Al1 N5 Sc2 Y2 [R3m] by GW (G0W0 from r2SCAN) -> theoretical energy gap 0.85 eV
Ag1 Mg2 Ni1 [Fm$\bar{3}$m] by hybrid DFT (HSE06) -> theoretical energy gap 0.00 eV
Ru2FePd5 [I4/mmm] by HSEsol (remark: not the ground state) -> theoretical energy gap 0.00 eV
ordered La$_3$P$_2$Se$_{0.5}$S$_{0.5}$ [C2/m] by hybrid DFT (HSE06) -> theoretical energy gap 0.00 eV